HSE06 gives HfTaW₂Si₂ (hafnium tantalum tungsten silicide) (No. 42) a density of states within about 0.4 eV of the Fermi level of 0.517 states/eV per atom. PBEsol predicts that TaMnO2F4 (P4/mmm) (1 + 1 superlattice) has a density of states within about 0.4 eV of the Fermi level of 0.126 states/eV per atom, a spin polarisation near the Fermi level of 44.89 % and a largest spin moment on one atom of 3.475 μB.